Calculated properties

[DFT (r2SCAN)] scandium palladium silicide ScPd2Si in Pnma, no. 62: plasma frequency = 2.58 eV, rms Fermi velocity = 3.24 ×10⁵ m/s, resistivity times mean free path = 25.6 ×10⁻¹⁶ Ω m², lowest plasma frequency = 2.15 eV, highest plasma frequency = 3.16 eV, resistivity times mean free path along best axis = 17.6 ×10⁻¹⁶ Ω m²
[DFT (r2SCAN)] LaCo2Ga intermetallic in Pmma, no. 51: plasma frequency = 2.76 eV, rms Fermi velocity = 2.51 ×10⁵ m/s, resistivity times mean free path = 17.8 ×10⁻¹⁶ Ω m², lowest plasma frequency = 1.77 eV, highest plasma frequency = 3.17 eV, resistivity times mean free path along best axis = 13.3 ×10⁻¹⁶ Ω m²
[DFT (r2SCAN)] ordered RhSn0.75Ge0.25 in Pm, no. 6: plasma frequency = 4.89 eV, rms Fermi velocity = 6.51 ×10⁵ m/s, resistivity times mean free path = 14.2 ×10⁻¹⁶ Ω m², lowest plasma frequency = 2.72 eV, highest plasma frequency = 6.12 eV, resistivity times mean free path along best axis = 9.12 ×10⁻¹⁶ Ω m²
[DFT (r2SCAN)] CaGa4 in C2/m: plasma frequency = 3.19 eV, rms Fermi velocity = 7.21 ×10⁵ m/s, resistivity times mean free path = 38.6 ×10⁻¹⁶ Ω m², lowest plasma frequency = 2.33 eV, highest plasma frequency = 3.60 eV, resistivity times mean free path along best axis = 32.0 ×10⁻¹⁶ Ω m²